The (11-20) surface of In2NP [P3m1] (3.9 Å film) was studied in PET-OMAD-S (machine-learned potential), where its surface energy equals 0.47 J/m².
Within DFT-r2SCAN, cubic ScTaFe2(110) [#225] (film thickness 4.3 Å) (remark: doubtful: it includes the strain energy of another functional's geometry) is found to have a surface energy of 2.31 J/m².